Computed values

Formula & Symmetry & Case & Functional & Remark & Result \\
\hline
Mo3InSe3 & P6_3/m, #176 & (0001) facet, 11.2 Å slab & DFT (PBEsol) & doubtful & E_surf 1.03 J/m^2 \\
HfCoNiSi2 & I-4m2, #119 & - & DFT (PBE) & - & DOS near EF (about ±0.4 eV) 0.602 states/eV per atom; spin polarisation near the Fermi level 1.31 %; largest on-site spin moment 0.444 μ_B \\
IrPt2Cu3 & P3m1, #156 & Ga_Pt center (next to 6 Cu and 6 Pt), doped with 12.5% gallium & DFT (LDA) & doubtful & total magnetic moment per cell 0.001 μ_B \\
Ag3Zn & - & slab cut parallel to the (111) plane, thickness: approx. 9 Å & DFT (LDA) & doubtful & DOS near EF (about ±0.2 eV) 0.341 states/eV per atom \\